Crystal	Case	Method	Remark	Co-adsorption energy of both molecules before reaction (negative if bound) [eV]	Reaction energy (from the separated reactants to the separated products) [eV]	Reaction energy (from the separated reactants to the adsorbed products, before desorption) [eV]
α-quartz SiO2(10-10) with 7.6 vicinal silanols per nm²	etch step (*O)3Si(OH) + HF(g) + NH3(g) → (*O)2SiF(OH) + *OH + NH3(g) (HF breaking the Si-O back bond, with NH3 as the proton's relay), 1.31 nm² cell	HSE06-D3(BJ)//r2SCAN+rVV10 with a CCSD(T) cluster correction	not checked against measurements	-1.13	0.51	0.07